crystal; space group; system; functional; remark; result
W_Al at the Al₃Sc(111)/α-quartz SiO₂(0001) coincidence interface with O-terminated SiO₂; -; areal solute density 1/0.87 nm⁻², commensurate 3:4 surface cells, θ = 30°, ε(SiO₂) = 1.7%, 1.7%; r2SCAN; "not checked against measurements; an idealized interface, with no sites tried inside the SiO2; the partner has distorted; a lower structure may exist"; energy change on moving the solute from a substitutional site in bulk Al₃Sc to the most stable segregation site -0.44 eV
Al(C₂H₅)₃Br* on Al-terminated D0₂₃ (tI16) ZrAl₃(110); -; -; rev-vdW-DF2; this method missed its lab check; formation energy relative to Al(s), HBr(g), CH₄(g) and H₂(g) 1.68 eV
corundum (Al₂O₃); -; Zn on the Al site neighboring Cl on the O site, charge +1, spin 1/2, about C1 symmetry, nucleus: Al with 6 O at 1.82 to 2.01 Å, 1.87 Å from the atom with the most spin; PBEsol on HSE06 geometries; -; "e²qQ/h of ²⁷Al -3.11 MHz; net spin within the atom's Voronoi cell -0.005 electrons"
WN; Pm-3m; Cl hopping between interstitial positions, Cl_N at rest (N ejected), p(HCl) = p(H₂) = 1 bar, infinite dilution, compound formation suppressed; r²SCAN + harmonic transition-state theory; "not checked against measurements; the lowest interstitial has a host atom off its site, which may take a high barrier to reach; in the undisturbed crystal it would dissolve less, bind to vacancies much more strongly and perhaps move faster; one saddle of the network is mostly a move of host atoms, with an assumed prefactor; a lower path may have been missed"; "log10 permeability in atoms/(m·s) at 100 °C -114.7; log10 permeability in atoms/(m·s) at 400 °C -56.3; log10 permeability in atoms/(m·s) at 800 °C -29.1"
Ta(CH₃O)₅ + N₂H₄ → Ta(NH₂NH)(CH₃O)₄ + CH₃OH (gas-phase protonolysis); -; -; ωB97X-D3(BJ); -; "entropy of the singlet transition state relative to the separated reactants at 298 K and 1 bar -181.1 J/(mol K); zero-point energy correction to the activation enthalpy from separated reactants (singlet pathway) -3.9 kJ mol⁻¹"
zinc- and titanium-codoped wurtzite GaN, with 16.7% and 16.7% of cation sites occupied, respectively; -; (0001) film, biaxial strain ε = 0%, one Ga₃₂Zn₈Ti₈N₄₈ quasirandom cell, lowest-lying unconstrained +P to −P path found, 48 f.u.; HSE06 on r²SCAN+rVV10 geometries; -; theoretical band gap (at the transition state) 2.27 eV
hydroxyl-terminated hexagonal La₂O₃(0001) with a surface OH density of 10.0 nm⁻²; -; "surface O atom (bonded to 2 H and 2 La; donating an H bond to F, donating an H bond to O; 0.2 Å above the adsorbate-free surface's top heavy atom) beside intact adsorbed MoF6, θ = 0.83 nm⁻²"; r²SCAN on r²SCAN+rVV10 geometries; "one of several forms of this termination; the surface is metastable, as it has a lower form; a bond of the surface opens"; ground-state q_Bader(O) -1.36 e
a 2-atom Ag cluster on bare rutile TiO2(110); -; lowest form found, unreacted with the surface; HSE06+D3(BJ)//r²SCAN+rVV10; "the same calculation in r2SCAN+rVV10 missed its lab check; the program warned about an electronic state; depends on the slab's thickness"; "average adatom–adatom binding energy per atom of the cluster, isolated-adatom reference (positive = attractive) 1.00 eV; E_detach (one atom to an isolated adatom) 2.01 eV"
gas-phase dissociative electron attachment e⁻ + Sn(OH)(iPr-amd) → Sn(OH)⁻ + iPr-amd; -; iPr-amd: N,N'-diisopropylacetamidinato; ωB97M-V//ωB97X-D3(BJ); not checked against measurements; thermochemical threshold at 0 K 2.78 eV
outward hopping of O atoms at the stepped (211) facet of Ir; -; O coverage 15.1 atoms/nm² (11 per cell), most weakly bound atom moving from its most stable subsurface site (depth ≤ 2.15 Å) to its most stable surface site, the rest staying adsorbed; r²SCAN+rVV10 + harmonic transition-state theory on rescaled rev-vdW-DF2 geometries and vibrations; not checked against measurements; "log₁₀(k/s⁻¹) at 200 °C -13.7; log₁₀(k/s⁻¹) at 300 °C -9.0; log₁₀(k/s⁻¹) at 400 °C -5.7"
pristine (111) facet of Ni; -; ordered monolayer of the alkyne C12H5F17 (R-C≡CH → RCC* + ½ H2, R = 1H,1H,2H,2H-perfluorodecyl), 2.4 molecules per square nanometre, with 1 in the computational cell; rev-vdW-DF2; "this kind of calculation missed its lab check; such tilts were far too large"; angle between the chain axis and the surface normal 54 °
V_O–F complex near the SiO₂/polar GaN interface; -; interface 2 between GaN (N face, (000-1)) and amorphous SiO₂, 1.4 Å into the SiO₂; r2SCAN; "one site in one model; includes a wider rearrangement of the stack; not checked against measurements"; "energy released on binding a free F atom when EF lies at the top of the GaN valence band 3.46 eV; F binding energy Eb (free-atom reference, positive if bound, EF at GaN midgap) 4.64 eV"
reaction Al(iPr-amd)I* → Al(iPr-amd)* + I* on Al-terminated NiAl(100); -; iPr-amd: N,N'-diisopropylacetamidinate; optB88-vdW//rev-vdW-DF2; this method puts whole depositions too far uphill; energy of reaction with all species adsorbed separately -0.13 eV
α-AlF₃(01-12) at its sixfold-coordinated site; -; reaction Al* + F* + Zn(C2H5)2(g) → Al(C2H5)* + ZnF(C2H5)(g) at a top Al atom (originally bonded to 6 F), 1.92 nm² supercell; HSE06-D3(BJ)//r²SCAN+rVV10; not checked against measurements; energy of reaction for ligand uptake 0.81 eV
a-In–Ga–Zn–O with cation ratio In:Ga:Zn = 10:1:1; -; "In atom (bonded to 5 O and 1 H; to 5 O without the defect; 1.97 Å from the defect) at interstitial H (charge -1; as H on metal; nearest metals In at 1.9 Å, In at 2.0 Å, Zn at 2.5 Å, In at 3.0 Å and In at 3.6 Å)"; LAK on r²SCAN geometries; "such values missed their lab check, which had only other elements; a learned potential made the glass; usually not the lowest form at this charge"; ¹¹⁵In quadrupolar coupling constant C_Q 194 MHz
bare GaN(10-10); -; "surface Ga atom (bonded to H and 3 N; 0.1 Å above the adsorbate-free surface's top heavy atom) beside reacted GeH4 (split into GeH3 (on N) and H (on Ga)), coverage 1.01 per nm²"; PBEsol ΔSCF on r²SCAN+rVV10 geometries; "its lab check passed, but had no case like this; other products may be lower"; gallium 2p3/2 core-electron binding energy shift (ΔCEBE) from the same level in the substrate 0.34 eV